Calculated properties

diamond-cubic Ge (space group Fd-3m), Al on Ge's site, charge -1, no free-carrier scattering, 1e20 defects/cm³ / PBEsol (partly with r2SCAN force constants) + T-matrix and Boltzmann transport (remark: the same calculation in r2SCAN missed its lab check on dopants that give free carriers; the host's gap nearly or wholly closes in this functional) / lattice thermal conductivity (LTC) at T = 200 K: 63.8 W/m-K / lattice thermal conductivity (LTC) at T = 400 K: 31.7 W/m-K / lattice thermal conductivity (LTC) at T = 600 K: 20.5 W/m-K